We ran r2SCAN with HSE06 band edges on Al in an interstitial position in beta-molybdenum disilicide (space group P6222) (remark: an unsure finite-size correction; a charge may not be stable; a lower state may be missing; the guest may have taken a host atom's site; this method missed its lab check) and found that its charge-state transition level (3+/2+) referenced to the VBM is 0.20 eV, its charge-state transition level (3+/2+) under the CBM is 0.34 eV, its charge-state transition level (2+/1+) referenced to the VBM is 0.26 eV and its charge-state transition level (2+/1+) under the CBM is 0.28 eV.
We ran r2SCAN+rVV10 on substrate-free 1L 2H-WS2 with one Zr adatom (remark: the same atoms are lower as another defect; such values missed their lab check) and found that its charge-state transition level (1+/0) referenced to the VBM is 1.25 eV, its charge-state transition level (1+/0) under the CBM is 0.72 eV, its position of the +1/0 defect transition level relative to E_vac is -4.70 eV, its charge-state transition level (0/1−) referenced to the VBM is 2.29 eV, its charge-state transition level (0/1−) under the CBM is -0.32 eV and its position of the 0/-1 defect transition level relative to E_vac is -3.66 eV.
When P on Se's site in free-standing monolayer 1T-PtSe2 is calculated with HSE06 (remark: such values missed their lab check), the charge-state transition level (1+/0) referenced to the VBM is 0.15 eV, the charge-state transition level (1+/0) under the CBM is 1.83 eV, the position of the +1/0 defect transition level relative to E_vac is -5.98 eV, the charge-state transition level (0/1−) referenced to the VBM is 1.19 eV, the charge-state transition level (0/1−) under the CBM is 0.79 eV and the position of the 0/-1 defect transition level relative to E_vac is -4.94 eV.
We ran r2SCAN on a F dopant on an O site complexed with H in an interstitial position in bixbyite yttrium oxide (lowest formation energy configuration for each q) (remark: not checked against measurements) and found that its charge-state transition level (0/1−) referenced to the VBM is 4.55 eV, its dε(0/-1)/dP, referenced to the VBM is 14 meV/GPa and its pressure coefficient of EC − ε(0/-1) is 13 meV/GPa.
When Mn on Zr's site in free-standing monolayer 1T-ZrS2 is calculated with r2SCAN+rVV10 + SOC (remark: one charge is never the lowest in HSE06 (negative U); such values missed their lab check), the charge-state transition level (2+/1+) referenced to the VBM is 0.28 eV, the charge-state transition level (2+/1+) under the CBM is 1.22 eV, the position of the +2/+1 defect transition level relative to E_vac is -6.48 eV, the charge-state transition level (1+/0) referenced to the VBM is -0.88 eV, the charge-state transition level (1+/0) under the CBM is 2.38 eV and the position of the +1/0 defect transition level relative to E_vac is -7.64 eV.
We ran HSE06 on hydrogen ad-atom on a free-standing GaS sheet one layer thick (remark: the same atoms are lower as another defect; one charge is never the lowest in HSE06 (negative U); such values missed their lab check) and found that its charge-state transition level (1+/0) referenced to the VBM is 2.14 eV, its charge-state transition level (1+/0) under the CBM is 1.10 eV, its position of the +1/0 defect transition level relative to E_vac is -4.63 eV, its charge-state transition level (0/1−) referenced to the VBM is 2.05 eV, its charge-state transition level (0/1−) under the CBM is 1.18 eV and its position of the 0/-1 defect transition level relative to E_vac is -4.72 eV.
When a N dopant on an O site in α-quartz silica (space group P3221) (overall spin moment 2 μB when the defect charge is +1, 1 μB when it is 0) is calculated with HSE06, the charge-state transition level (1+/0) referenced to the VBM is 1.33 eV and the charge-state transition level (1+/0) under the CBM is 6.49 eV.
We ran DD-r2SCAN on a Mn dopant on a Hf site in m-hafnium oxide (lowest formation energy configuration for each q) (remark: not checked against measurements) and found that its charge-state transition level (0/1−) referenced to the VBM is 2.29 eV, its dε(0/-1)/dP, referenced to the VBM is 35 meV/GPa and its pressure coefficient of EC − ε(0/-1) is -27 meV/GPa.
When Sn interstitial in carbon-doped oxide (SiCOH) with CH3:Si = 2:3 (lowest-energy site per supercell, averaged over supercells) is calculated with DD-PBE0 on r2SCAN geometries (remark: not checked against measurements; the glass is a bond-switching model), the charge-state transition level (2+/1+) referenced to the VBM is 4.12 eV and the charge-state transition level (1+/0) referenced to the VBM is 5.15 eV.
When Si in an interstitial position in zinc-blende aluminum arsenide (space group F-43m) is calculated with G0W0@r2SCAN + r2SCAN relaxation energies (remark: a lower state may be missing; a charge may not be stable; not converged with the cell's size; not checked against measurements), the charge-state transition level (2+/1+) referenced to the VBM is 1.40 eV, the charge-state transition level (1+/0) referenced to the VBM is 1.47 eV and the charge-state transition level (0/1−) referenced to the VBM is 2.17 eV.
We ran HSE06 on Se_Sn in a puckered SnSe single layer without substrate (remark: the same atoms are lower as another defect; one charge is never the lowest in HSE06 (negative U); such values missed their lab check) and found that its charge-state transition level (1+/0) referenced to the VBM is -0.09 eV, its charge-state transition level (1+/0) under the CBM is 1.69 eV and its position of the +1/0 defect transition level relative to E_vac is -4.86 eV.
We ran r2SCAN+rVV10 with HSE06 band edges + a hydrogenic model with r2SCAN's band mass on a P dopant on a Sn site in romarchite (tin monoxide) (remark: an unsure finite-size correction; this method missed its lab check) and found that its charge-state transition level (1+/0) referenced to the VBM is 0.26 eV and its charge-state transition level (1+/0) under the CBM is 0.01 eV.
When an added Co atom in a-SiN:H (H content 20 at.%) (lowest-energy site per supercell, averaged over supercells) is calculated with r2SCAN+rVV10 on r2SCAN geometries (remark: not checked against measurements; the glass is a bond-switching model; the guest binds to a flaw of the glass in some cells; charge or spin leaves the guest in some cells; an electronic state is unsure; inside a band), the charge-state transition level (3+/2+) referenced to the VBM is -0.62 eV.
We ran HSE06 on N on O's site in amorphous In-Ga-Zn oxide (In:Ga:Zn = 2:3:1) (mean over 6 sites with 1 In + 2 Ga around the replaced O) (remark: a learned potential made the glass; not checked against measurements, and a related check on crystals missed) and found that its charge-state transition level (1+/1−) referenced to the VBM is 1.57 eV.
When a Ti dopant on a Si site in 4H-silicon carbide (lowest formation energy configuration for each q) is calculated with r2SCAN (remark: one charge would lose its carrier to a band; not checked against measurements), the charge-state transition level (0/1−) referenced to the VBM is 2.73 eV, the dε(0/-1)/dP, referenced to the VBM is 12 meV/GPa and the pressure coefficient of EC − ε(0/-1) is -10 meV/GPa. As measured, SiC (4H, P63mc) has a defect level below the conduction band of 0.16 eV (single crystal, for Ti, ionized acceptor, cubic site).
We ran r2SCAN on a single N-for-O substitution in an amorphous oxide with cation composition In:Ga:Zn = 2:1:1 (at the oxygen site bound to zinc at 1.99 and 2.02 Å and to indium at 2.15 and 2.17 Å prior to defect formation) (remark: a learned potential made the glass; not checked against measurements, and a related check on crystals missed; one site in one model) and found that its charge-state transition level (1+/1−) referenced to the VBM is 0.28 eV.
When an extra Ru atom in borophosphosilicate glass with 3 B and 2 P per 14 Si (lowest-energy site per supercell, averaged over supercells) is calculated with r2SCAN (remark: not checked against measurements; the glass is a bond-switching model), the charge-state transition level (2+/1+) referenced to the VBM is 1.60 eV, the charge-state transition level (1+/0) referenced to the VBM is 3.12 eV and the charge-state transition level (0/1−) referenced to the VBM is 3.91 eV.
When a Ca dopant on an In site in zinc-blende indium phosphide (space group F-43m) is calculated with r2SCAN+rVV10 with HSE06 band edges (remark: may be too deep; only probably shallow; this method missed its lab check), the charge-state transition level (0/1−) referenced to the VBM is 0.09 eV and the charge-state transition level (0/1−) under the CBM is 1.33 eV.
When N_O in a-InGaZnO4 (at an O site originally bonded to Ga at 1.88 Å, Zn at 2.06 Å, Ga at 2.15 Å, In at 2.18 Å) is calculated with HSE06 (remark: a learned potential made the glass; not checked against measurements, and a related check on crystals missed; one site in one model; may include the glass's own relaxation; includes a lasting rearrangement of the glass), the charge-state transition level (1+/1−) referenced to the VBM is 1.35 eV.
When a single N-for-O substitution in an amorphous oxide with cation composition In:Ga:Zn = 1:3:2 (at the oxygen site bound to gallium at 1.86 and 1.89 Å and to indium at 2.19 Å before defect formation) is calculated with r2SCAN (remark: a learned potential made the glass; not checked against measurements, and a related check on crystals missed; one site in one model; includes a lasting rearrangement of the glass), the charge-state transition level (1+/1−) referenced to the VBM is 0.59 eV.
We ran DD-RSH-CAM + a hydrogenic model with r2SCAN's band mass on a Ti dopant on an In site in wurtzite indium nitride (remark: an unsure finite-size correction; less sure for a partly filled d or f shell; this method missed its lab check) and found that its charge-state transition level (1+/0) referenced to the VBM is 0.68 eV and its charge-state transition level (1+/0) under the CBM is 0.00 eV.
We ran HSE06 on a Nb dopant on a Ga site in alpha-gallium oxide (remark: less sure for a partly filled d or f shell; the host's gap may be too narrow) and found that its charge-state transition level (2+/1+) referenced to the VBM is 3.76 eV, its charge-state transition level (2+/1+) under the CBM is 0.88 eV, its charge-state transition level (1+/0) referenced to the VBM is 4.61 eV and its charge-state transition level (1+/0) under the CBM is 0.03 eV.
When Cu on Al's site in alpha-Al2O3 (space group R-3c) (in its lowest form at each charge) is calculated with r2SCAN (remark: not checked against measurements), the charge-state transition level (0/1−) referenced to the VBM is 2.36 eV, the dε(0/-1)/dP, referenced to the VBM is 16 meV/GPa and the pressure coefficient of EC − ε(0/-1) is 33 meV/GPa.
We ran r2SCAN with HSE06 band edges on O in an interstitial position in monoclinic Al7BN8 (space group Cm) (chemically ordered alloy) (remark: a lower state may be missing; the host's gap may be too narrow; the guest may have taken a host atom's site) and found that its charge-state transition level (2+/1+) referenced to the VBM is 0.73 eV, its charge-state transition level (2+/1+) under the CBM is 4.35 eV, its charge-state transition level (1+/0) referenced to the VBM is 1.91 eV, its charge-state transition level (1+/0) under the CBM is 3.18 eV, its charge-state transition level (0/2−) referenced to the VBM is 3.01 eV and its charge-state transition level (0/2−) under the CBM is 2.07 eV.
We ran r2SCAN+rVV10 + SOC on I-for-S substitution in a freestanding 1T-phase SnS2 monolayer (remark: depends on the cell's size; such values missed their lab check) and found that its charge-state transition level (0/1−) referenced to the VBM is 2.11 eV, its charge-state transition level (0/1−) under the CBM is -0.15 eV and its position of the 0/-1 defect transition level relative to E_vac is -5.01 eV.
We ran r2SCAN on O interstitial in amorphous In-Ga-Zn-O (In:Ga:Zn = 10:1:1) (site relaxing to an O–O peroxide dimer in the 0 charge state, with neighbors Ga at 1.87 Å and In at 2.24 Å on one end, two In at 2.21 and 2.30 Å on the other) (remark: a learned potential made the glass; not checked against measurements, and a related check on crystals missed; one site in one model) and found that its charge-state transition level (0/2−) referenced to the VBM is 0.83 eV.
When a Be dopant on an In site in bixbyite indium oxide (space group Ia-3) (substitutional on Wyckoff letter d (multiplicity 24), surrounded by 6 oxygen atoms averaging 2.19 Å away) is calculated with r2SCAN with HSE06 band edges (remark: the host's gap may be too narrow; the carriers probably lie mostly on the host's atoms; this method missed its lab check), the charge-state transition level (3+/2+) referenced to the VBM is 0.54 eV, the charge-state transition level (3+/2+) under the CBM is 2.07 eV, the charge-state transition level (2+/1+) referenced to the VBM is 0.84 eV, the charge-state transition level (2+/1+) under the CBM is 1.77 eV, the charge-state transition level (1+/1−) referenced to the VBM is 1.39 eV and the charge-state transition level (1+/1−) under the CBM is 1.22 eV.
We ran G0W0@r2SCAN + r2SCAN relaxation energies on a Zr dopant on a Si site in sinoite (disilicon dinitride oxide) (remark: less sure for a partly filled d or f shell; the host's gap may be too narrow; not converged with the cell's size; not checked against measurements) and found that its charge-state transition level (0/2−) referenced to the VBM is 6.00 eV.
When free-standing phosphorene monolayer with Sn at one P site is calculated with HSE06 (remark: depends on the cell's size; such values missed their lab check), the charge-state transition level (0/1−) referenced to the VBM is 0.74 eV, the charge-state transition level (0/1−) under the CBM is 0.86 eV and the position of the 0/-1 defect transition level relative to E_vac is -4.72 eV.
When Zn on Sn's site in free-standing monolayer SnS (puckered) is calculated with r2SCAN+rVV10 (remark: one charge is never the lowest in HSE06 (negative U); such values missed their lab check), the charge-state transition level (0/1−) referenced to the VBM is 1.92 eV, the charge-state transition level (0/1−) under the CBM is -0.05 eV, the position of the 0/-1 defect transition level relative to E_vac is -3.03 eV, the charge-state transition level (1−/2−) referenced to the VBM is 2.00 eV, the charge-state transition level (1−/2−) under the CBM is -0.13 eV and the position of the -1/-2 defect transition level relative to E_vac is -2.95 eV.
When interstitial Cu in amorphous MgSiO3 (lowest-energy site per supercell, averaged over supercells) is calculated with PBEsol on r2SCAN geometries (remark: not checked against measurements; a learned potential made the glass; inside a band), the charge-state transition level (2+/1+) referenced to the VBM is -0.02 eV.
We ran r2SCAN+rVV10 + SOC on substrate-free 1L 2H-WTe2 with one H adatom (remark: the same atoms are lower as another defect; such values missed their lab check) and found that its charge-state transition level (1+/0) referenced to the VBM is 0.43 eV, its charge-state transition level (1+/0) under the CBM is 0.43 eV, its position of the +1/0 defect transition level relative to E_vac is -4.16 eV, its charge-state transition level (0/1−) referenced to the VBM is 0.90 eV, its charge-state transition level (0/1−) under the CBM is -0.04 eV and its position of the 0/-1 defect transition level relative to E_vac is -3.69 eV.